Simulation summary

Task: estimate the HSE06 result for MnNi8Pt2Pd (Amm2).
Answer: magnetization M 1.1 μ_B/atom

Q: What does HSE06 give for NiVO₄ (Imma, orthorhombic) (-2.4% biaxial strain in the (001) plane)?
A: The magnetization M is 0.2 μ_B/atom.